At the level of a mean-field microkinetic model on RPBE//rev-vdW-DF2 (worse than guessing on published processes), thermal ALD of W on W(110) using W(CO)<sub>6</sub> and O<sub>3</sub> (doses: 10 Pa for 2 s then 100 Pa for 10 s, with 5 s purges) (remark: this model missed its lab check; the growth of metal is probably false, as such processes give oxides; the model has no sink for the precursor's carbon, so any that stays limits growth; saturation is unsure, as dense layers rebuild the surface; no growth of W, with solid W17O47 favoured; that may be false, as this functional puts deposition too far uphill) shows a net W growth per cycle (300 °C) of 0.00 atoms/nm².
At the PBE0-D3(BJ)//ωB97X-D3(BJ) level, the reactant complex of the gas-phase abstraction Sc(Me-amd)3 + H → Sc(CH3NC(CH3)NCH2)(Me-amd)2 + H2 (doublet; Me-amd: N,N'-dimethylacetamidinate) (remark: not checked against measurements) shows an enthalpy at 298 K relative to the separated reactants of -4.3 kJ/mol.
At the PBEsol ΔSCF on r²SCAN+rVV10 geometries level, a Si atom (in ClSi; bonded to Cl, and to 4 Ta of the surface) of reacted Si2Cl6 (split into ClSi (on Ta), 5 × Cl (on Ta) and Si (on Ta)) on bare Ta(110) (coverage 0.81 per nm²) (remark: its lab check passed, but had no case like this; other products may be lower) shows a core-level Si 2p3/2 binding energy (from the Fermi level, calibrated to one measured line) of 99.13 eV.
At the dielectric-dependent range-separated hybrid r²SCAN level, substitutional defect Si_Se in an unsupported GaSe sheet one monolayer thick (remark: the defect holds the carrier little better than the perfect sheet does; such values missed their lab check) shows a transition level above valence band (+2/+1) of -0.32 eV, a transition level below conduction band (+2/+1) of 4.06 eV and a transition level relative to the vacuum level (+2/+1) of -7.11 eV.
At the rev-vdW-DF2 level, the SiH(CH<sub>3</sub>)<sub>3</sub>/Pt(111) adsorption system shows a zero-point energy change on adsorption of -0.05 eV, a net Bader charge on the adsorbate of 0.05 e, a work function change on adsorption (one adsorbate per 1.29 nm²) of -0.26 eV and a highest harmonic wavenumber of the adsorbate of 3023 cm-1.
At the rev-vdW-DF2//r²SCAN+rVV10 level, the reaction Y-O-H* + SiCl4 → Y-O-SiCl3* + HCl (next cycle's ligand exchange; following O-H* + YCp3 → O-Y(C5H5)2* + CpH and then O-Y(C5H5)2* + H2O → O-Y(C5H5)(OH)* + CpH and then O-Y(C5H5)(OH)* + H2O → O-Y(OH)2* + CpH; the grafted Y is bonded to three O and one OH of the surface) on α-cristobalite SiO<sub>2</sub>(101) slab with 4.9 single Si–OH groups per square nanometer of surface (1.63 nm² surface cell) (remark: not checked against measurements; a surface group had already gained or lost an atom, unlike in the equation; the starting fragment isn't quite the equation's) shows an adsorption energy before reaction (negative if bound) of -1.01 eV, a reaction energy (from the separated reactants to the separated products) of -0.98 eV, a reaction energy (from the separated reactants to the adsorbed products, before desorption) of -1.48 eV and a desorption energy of the gaseous product of 0.50 eV.
At the HSE06-D3(BJ) on r²SCAN+rVV10 geometries level, a bilayer of GaSe-type Ga2SSe (Se-Ga-Ga-S from the bottom) on GaSe midway between AbbA BccB and AbbA CaaC stacking (atomic planes listed from the bottom, A/B/C for anions, layers strained to share one in-plane unit cell) (remark: not checked against measurements; sensitive to the layer spacing, which this method didn't relax) shows an energy relative to AbbA BccB stacking of 20.34 meV per unit cell.
At the r2SCAN level, a freestanding [110]-oriented nanowire, 1.02 nm in diameter, of tantalum(III) nitride (Fm-3m, cubic) (wire stoichiometry Ta<sub>12</sub>N<sub>12</sub>, 24 atoms in the 1D unit cell) (remark: magnetic here, unlike the bulk, perhaps spuriously; another spin state competes) shows a density of states at the Fermi level of 0.137 states/(eV atom).
According to r²SCAN + transition-state theory with a kT/h prefactor, a native N atom near the interface of Si<sub>4</sub>O<sub>5</sub>N<sub>2</sub> on Si(001) (0.1 Å into the amorphous Si4O5N2 from interface 2, total charge +1, reaction: H in a bond of the channel → H on the interface's N) (remark: one path at one site in one model; not checked against measurements) has a log10 of the zero-point-corrected reverse rate per second (at 125 °C) of -7.9 and a log10 of the zero-point-corrected reverse rate per second (at 400 °C) of 0.8.
At the TASK level, a Ga vacancy near the interface of SiO2 on the polar faces of GaN (3.9 Å into the GaN from interface 2, the N face, (000-1), of GaN against SiO2, at a site bonded to 4 N) (remark: one site in one model; the same calculation in HSE06 missed its lab check) shows a transition level above valence band of GaN (0/-1) of 0.76 eV and a transition level above valence band of GaN (-1/-2) of 1.24 eV.
According to r2SCAN, an O atom (bonded to 1 In, 1 Ga and 2 Zn; to 1 Ga and 2 Zn without the defect; 2.86 Å from the defect) at an O vacancy (charge +2; the missing O was bonded to 1 In, 1 Ga and 2 Zn; nearest metals Zn at 1.5 Å, Ga at 2.3 Å, In at 2.4 Å, Ga at 3.2 Å and Zn at 3.3 Å) in reduced-density amorphous InGaZnO<sub>4</sub> (ρ = 5.53 g cm⁻³) (remark: not checked against measurements; a learned potential made the glass; without the cell's charged background, about 0.2 eV higher per unit of positive charge; with the core hole its sign may differ) has an initial-state O 1s binding-energy shift (relative to its element's mean in the defect-free film) of -0.06 eV and an initial-state O 1s binding-energy shift (relative to the same atom without the defect) of 0.12 eV.
According to DD-PBE0 on HSE06 geometries, O-site F neighboring Ge-site Si in hexagonal germanium(IV) oxide (charge 0, spin 1/2, about C1 symmetry, nucleus: O with 2 Ge at 1.74 to 1.77 Å, 1.77 Å from the atom with the most spin) (remark: this charge is never the stable one) has an isotropic ¹⁷O hyperfine coupling a of -85.5 MHz, an axial ¹⁷O hyperfine coupling b (A∥ = a + 2b) of -19.2 MHz, a quadrupole coupling eQVzz/h of ¹⁷O of -6.87 MHz and a net spin on the atom (in its Voronoi cell) of 0.114 electrons.
According to HSE06 on r²SCAN geometries, Sb interstitial in a-La<sub>2</sub>O<sub>3</sub> (q = +5, E<sub>F</sub> = E<sub>g</sub>/2 above the VBM, average of the lowest-energy sites of all cells) (remark: not checked against measurements; a learned potential made the glass; charge or spin leaves the guest in some cells; an electronic state is unsure; the glass settled further in some cells; this method may prefer other sites) has a solution energy (against a free Sb atom) of -1.18 eV.
At the HSE06-D3(BJ)//r²SCAN+rVV10 level, the etch step (*Br)(*O)(*OH)2AlBr2 → the surface without it + AlBr3(g) (AlBr3 leaving; once the site has reacted with 3 HBr) on amorphous Al<sub>2</sub>O<sub>3</sub> with no adsorbates or capping groups (at the Al that starts bonded to O at 1.86, O at 1.92, O at 1.96, Br at 2.42, Br at 2.60 and Br at 2.65 Å, whose 1.92 Å bond breaks, whose 1.86 Å bond breaks, whose 1.96 Å bond breaks, 1.11 nm² cell) (remark: one patch of a glass that a learned potential made; the saddle covers only part of the step; the saddle may be that of another motion) shows a theoretical gap of the thin slab with its surface states (at the transition state) of 4.84 eV.
At the optB86b-vdW on r²SCAN geometries level, Nb migration by the vacancy mechanism in Ru2Al3 (I4/mmm) (starting from Nb on Ru's site and a vacancy of Ru, whose lowest pair has Nb moved to Al's site, rich limits set by the pure elements or spontaneous vacancies, ignoring other compounds) (remark: the same calculation in r2SCAN missed its lab check; an upper bound; diffusion in real samples may be far faster) shows an activation energy of diffusion with equilibrium vacancies (Ru-rich) of 5.21 eV and an activation energy of diffusion with equilibrium vacancies (Al-rich) of 3.54 eV.
At the r2SCAN level, Hf-site Ta neighboring a H interstitial defect in hafnium zirconate (Pc, monoclinic) (polar orthorhombic phase, Hf and Zr in alternate (001) planes, charge -1, C1 symmetry, atom: the defect's H, with 1 Ta, 1 Zr, 3 O and 1 Hf as neighbours) shows a single-atom (Einstein) wavenumber (stiffest axis, with all other atoms held) of 1650 cm-1, a single-atom (Einstein) wavenumber (middle axis, with all other atoms held) of 1434 cm-1 and a single-atom (Einstein) wavenumber (softest axis, with all other atoms held) of 967 cm-1.